First-principles data

We ran r²SCAN with HSE06 band edges on Pt substituting for Al in luzonite Ga<sub>0.75</sub>Al<sub>0.25</sub>As (P-43m) (an ordered alloy, in the growth that favours it most, with chemical potentials relative to the elements of -1.24 eV for Pt and -0.98 eV for Al) (remark: a lower state may be missing; not checked against measurements) and found that its formation energy with Fermi level at valence band top (charge 0) is 2.63 eV, its formation energy with Fermi level at valence band top (charge -1) is 3.48 eV and its formation energy with Fermi level in mid gap is 2.63 eV. When Sr on Ge's site in Ge4SeS3 (P-1) (an ordered alloy, on the 2i site with 3 S neighbours at a mean 2.44 Å, in the growth that favours it most, with chemical potentials relative to the elements of -4.66 eV for Sr and 0 eV for Ge) is calculated with r²SCAN+rVV10 with HSE06 band edges (remark: not checked against measurements), the formation energy with Fermi level at valence band top (charge 0) is 0.68 eV and the formation energy with Fermi level in mid gap is 0.68 eV. When W substituting for Al in ordered AlSb<sub>0.125</sub>As<sub>0.875</sub> (F-43m) (an ordered alloy, on the 16e site with 3 As + 1 Sb neighbours at a mean 2.49 Å, in the growth that favours it most, with chemical potentials relative to the elements of 0 eV for W and -0.54 eV for Al) is calculated with r²SCAN with HSE06 band edges (remark: not checked against measurements), the formation energy with Fermi level at valence band top (charge +3) is 2.70 eV, the formation energy with Fermi level at valence band top (charge +2) is 2.40 eV, the formation energy with Fermi level at valence band top (charge +1) is 2.32 eV, the formation energy with Fermi level at valence band top (charge 0) is 3.62 eV, the formation energy with Fermi level at valence band top (charge -1) is 5.60 eV and the formation energy with Fermi level at valence band top (charge -2) is 7.34 eV. We ran r²SCAN with HSE06 band edges on interstitial Pd in ordered Hf<sub>0.5</sub>Zr<sub>0.5</sub>O<sub>2</sub> (P-1) (an ordered alloy, in the growth that favours it most, with chemical potentials relative to the elements of 0 eV for Pd) (remark: a lower state may be missing; the defect may not keep this charge in a larger cell; not checked against measurements) and found that its formation energy with Fermi level at valence band top (charge -4) is 24.52 eV.